compound; system; method; remark; nuclear quadrupole coupling constant C_Q of ¹⁷O [MHz]
amorphous In-Zn oxide (In:Zn = 2:1); "O atom (bonded to 3 In; 2.78 Å from the defect) at an O vacancy holding one H (charge -1; as H on metal; the missing O was bonded to 2 In and 1 Zn; nearest metals In at 1.4 Å, In at 2.0 Å, Zn at 3.1 Å, Zn at 3.2 Å and In at 3.7 Å)"; LAK on r²SCAN geometries; "such values missed their lab check; a learned potential made the glass; metals trap two of the electrons, and in HSE06 such forms are almost never as stable as charge +1; includes a lasting rearrangement of the glass"; 4.97